Computed values

With rev-vdW-DF2, we obtain for solid Al2(tBu)4(C2H5N2)(NH2) (C2H5N2 has SMILES C=N[N-]C) (molecular crystal, space group P21/c, 4 formula units per primitive cell) an Al-N bond length (avg.) of 1.962 Å, an Al-C bond length (avg.) of 2.018 Å, a closest approach of carbon and hydrogen atoms in different molecules of 2.75 Å, a shortest intermolecular d(H···H) of 2.19 Å and a shortest intermolecular d(C···C) of 3.56 Å.
Calculations on the reaction SiH2(g) + H* → SiH3* (insertion in a surface bond) at a surface N atom on H-covered GaN(000$\bar{1}$) surface (three out of four top-layer atoms carry H, 1.05 nm² simulation cell) with r2SCAN+rVV10 yield a d_Si-N (new bond, final state) of 1.74 Å and a d_Si-H (new bond, final state) of 1.49 Å.
Calculations on a nearest-neighbor Ga$_{Al}$–Cl$_{O}$ pair in sapphire (Al$_2$O$_3$) (charge 0, spin 1/2, about C1 symmetry, nucleus: Cl with 3 Al at 2.13 to 2.23 Å and 1 Ga at 2.43 Å, part of the defect, 2.43 Å from the atom with the most spin) with r2SCAN on HSE06 geometries (remark: this charge is never the stable one; the sign means little, as η is near 1) yield a C$_Q$(³⁵Cl) of 13.7 MHz.
Calculations on an orthorhombic (Pca2_1) Hf$_{0.5}$Zr$_{0.5}$O$_2$(001) ferroelectric capacitor with Mo(110) electrodes at zero bias (8 cation planes thick, ordered alloy, bcc Mo strained to fit the film, abrupt single-domain model, polarization counted from cubic fluorite, with Hf in place of all the outermost cations at its top interface, polarized away from the top interface, planes counted from the interface that the polarization points away from) with r2SCAN+rVV10 (remark: not checked against measurements) yield a g(E$_F$) for cation layer 1 of 0.089 per eV per cation, a g(E$_F$) for cation layer 2 of 0.0048 per eV per cation, a g(E$_F$) for cation layer 3 of 0.00025 per eV per cation, a g(E$_F$) for cation layer 4 of 2e-05 per eV per cation, a g(E$_F$) for cation layer 5 of 4.1e-05 per eV per cation and a g(E$_F$) for cation layer 6 of 0.00058 per eV per cation.
Calculations on gaseous CHFCl2 (name: dichlorofluoromethane) with binary-encounter-Bethe (BEB) theory on G0W0 levels//ωB97X-D3(BJ) (remark: this method missed its lab check) yield a maximum of the total ionization cross section σ$_{ion}$(E) for electron collisions of 9.58 Å².
Calculations on a surface W atom (bonded to H and 10 W; level with the adsorbate-free surface's top heavy atom; one of 2 alike) beside the adsorbed product of the step SiH3(NiPr2) → SiH3* + NiPr2* on bare W(110) slab (0.88 nm⁻² coverage) with r2SCAN on r2SCAN+rVV10 geometries (remark: the product may have lower forms) yield a net Bader charge of the tungsten atom in the ground state of -0.01 e and a final-state Bader charge of W, including the core-hole charge of -0.59 e.
With RPBE on rescaled r2SCAN geometries, we obtain for a pair of substitutional manganese atoms on the Cu sublattice of Cu (Fm$\bar{3}$m) (108-site supercell, 3.55 Å apart on lattice sites 3.57 Å apart, 4 shared host neighbours, parallel moments) (remark: the same calculation in r2SCAN missed its lab check on indium's pairs in Cu and Ag) a binding energy E$_b$ (positive values indicate an attractive interaction) of 0.042 eV.
With r²SCAN, we obtain for B on Si's site near the interface of HfO2/SiO2 on Si0.75Ge0.25(001) strained to Si (0.0 Å into the Si0.75Ge0.25 from interface 1, the upper (001) face of Si0.75Ge0.25 against SiO2) (remark: one site in one model; shallow levels aren't counted) a lowest-energy charge state with the Fermi level at the Si$_{0.75}$Ge$_{0.25}$ valence band edge of 0.00 e and a thermodynamically stable charge state at E$_F$ = E$_{CBM}$ in Si$_{0.75}$Ge$_{0.25}$ of -1 e.